DFT results

We ran B3LYP-D4/C-PCM with 12 explicit outer waters on [Cu(C2H6O2)(H2O)5]²⁺ in aqueous solution (octahedral, doublet, ligand bound by 1 alcohol OH, protonated at alcohol O and coordinated alcohol O; ligand, in any protonation state: ethylene glycol) (remark: a species often fell apart among outer waters) and found that its mean bond length from Cu to the ligand's alcohol OH is 2.383 Å, its average copper–water bond length is 2.109 angstrom, its hydrogen-bond number N_HB (donor: solute, acceptor: outer waters) is 10 and its number of solute–outer water hydrogen bonds with the solute as acceptor is 4.